First-principles data

We ran HISS on a tetragonal Cu4ScY5(110) slab [P4/mmm] (slab thickness = 7.3 Å) (remark: doubtful: it includes the strain energy of another functional's geometry) and found that its surface energy per unit area is 1.2 J m-2.
When a free-standing 2D crystal of trigonal NiS4Ta2 [P-3m1] (layer number N = 1) is calculated with HSE06+D3(BJ), the calculated E_gap is 0.0 eV.
We ran r²SCAN+rVV10 on a cubic CoMn3(110) slab [Fm-3m] (slab thickness = 4.0 Å) and found that its electronic density of states near the Fermi level (within about 0.2 eV) is 0.803 states/eV per atom, its spin polarisation in the vicinity of the Fermi level is -49.09 % and its largest single-site spin moment (m_max) is 4.112 μ_B.
When an orthorhombic Au2InSn(100) slab [Pmmn] (slab thickness = 4.2 Å) is calculated with r2SCAN meta-GGA, the average nearest-neighbour interatomic distance is 2.836 Å, the extent of the slab's atomic coordinates along the surface normal is 4.013 Å and the min. internuclear distance is 2.823 Å.
We ran DFT (PBEsol) on neutral Al_Fe in tetragonal Al3Fe2 [I4/mmm] (25-site supercell, μ_Fe at the Fe-rich limit) and found that its E_form is 1.7 eV.
When the (100) surface of Gd2S3-type Sc2O3 [Pnma] (5.6 Å film) is calculated with HSE06 hybrid DFT, the calculated min. direct gap is 5.271 eV. Experimentally, bulk Sc2O3 (bixbyite, Ia-3) has a band gap of 6.3 eV.
We ran r2SCAN meta-GGA on a neutral S vacancy (site 2 of 2) in TiS2 [I4/m] (36-atom cell) and found that its average outward relaxation of the first-neighbor shell around the defect is 0.329 Å and its maximum host-atom displacement Δr_max is 0.432 Å.
When Si substituting for Al in TiW2AlC2 [P63/mmc] (1 in 8) is calculated with DFT (PBEsol), the substitution energy E_sub is 0.5 eV.
We ran rigid-ion Morse (force field) on orthorhombic BaO4SrZn2 [Amm2] (remark: doubtful: the cell and its end members may not have kept one structure) and found that its mixing enthalpy with respect to Cmcm BaZnO2 and Cmcm SrZnO2 is 6.447 meV atom⁻¹.
We ran r2SCAN meta-GGA on a rhombohedral AlCMo2(11-20) slab [R3m] (slab thickness = 7.5 Å) and found that its vacuum work function is 4.0 eV.
We ran HSE06 hybrid DFT on monoclinic NbO5W [C2/c] (remark: doubtful: it includes the strain energy of another functional's geometry) and found that its E_form is -2.3 eV per atom.
When TaW [Fd-3m] is calculated with DFT (PBEsol), the E_form is -0.1 eV per atom.
We ran HSE06 hybrid DFT on the (100) surface of HfCu2Si2 [I4/mmm] (3.7 Å film) and found that its electronic density of states near the Fermi level (within about 0.2 eV) is 0.408 states/eV per atom.
We ran r2SCAN meta-GGA on Zr_Lu in trigonal CuInLu [P31m] (1 of 9 replaced) and found that its substitution energy E_sub is 0.5 eV.
When triclinic AlMo2PtTiW3 [P1] is calculated with HSE06 hybrid DFT, the polycrystalline transverse sound velocity is 2.965 km/s and the Debye characteristic temperature from elastic data is 396.6 K.
We ran DFT (PBEsol) on tetragonal In3MgRh4 [I4/mmm] and found that its C33 is 246.5 GPa, its C44 is 96.66 GPa and its Voigt-Reuss-Hill Poisson ratio ν_VRH is 0.291.